Computed values

A randomly mixed alloy of BaZr₀.₂₅Mo₀.₇₅O₃ (space group P4/mmm, tetragonal) was studied in r2SCAN+U, where its atomic volume equals 13.9 Å^3/atom.
Within r2SCAN+rVV10 with HSE06 band edges, O_Bi in CaMg₂Bi₂ (space group P3̄m1, trigonal) is found to have an emission FWHM at room temperature for electron capture in charge state +1 of 0.27 eV.